Computed values

AlB2-type magnesium diboride in P6/mmm
functional: r2SCAN+rVV10
DOS within ~0.4 eV of EF: 0.205 states/eV per atom

orthorhombic TiSnS2Se2 in Imm2, In atom occupying a Ti lattice site, substituted fraction x = 1/6
functional: PBEsol
DOS within ~0.4 eV of EF: 0.310 states/eV per atom

LiAuP2 in C2/m
functional: PET-OMat-S (machine-learned potential)
bulk modulus: 37 GPa

trigonal Y3IrPdAgIn3 in P3, neutral Ir interstitial, calculated in a cell of 27 atoms
functional: r2SCAN+D3(BJ)
DOS within ~0.4 eV of EF: 0.491 states/eV per atom